Calculated properties

At the r²SCAN-D4//ωB97X-D3(BJ) level, the reactant complex of the gas-phase ligand exchange Rh(MeCp)(chd) + AlCl3 → Rh(chd)Cl + Al(MeCp)Cl2 (singlet; chd: 1,3-cyclohexadiene) (remark: not checked against measurements) shows an enthalpy relative to the separated reactants at 298 K of -80.5 kJ/mol.